Calculations on YAuO3 (R-3c) with r²SCAN yield a mean atomic volume of 12.9 Å³/atom.

Calculations on TiNb3CN3 (P3m1) (under biaxial strain of +0.8% in the (0001) plane) with r²SCAN yield a mean atomic volume of 10.8 Å³/atom.

Calculations on Zr2Sn2S5Se3 (P3m1) (at 8 GPa) with r²SCAN+D3(BJ) yield a mean atomic volume of 20.6 Å³/atom.

Calculations on ordered Hf2Fe2CuRhAl0.5In1.5 (Fmm2) with CHGNet 0.3.0 (machine-learned potential) yield a mean atomic volume of 15.8 Å³/atom.

With r²SCAN, we obtain for Cd3Hg2S4Te (Imm2) a mean atomic volume of 27.5 Å³/atom.

With HSE, we obtain for KRuO3 (Pm-3m) a mean atomic volume of 11.4 Å³/atom.

Calculations on Mo3Se2S2 (C2/m) with GGA-PBEsol yield a mean atomic volume of 16.9 Å³/atom.

With optB88-vdW, we obtain for Ba3BiAs4 (Immm) (under uniaxial strain of +0.75% in the [001] direction) a mean atomic volume of 35.0 Å³/atom.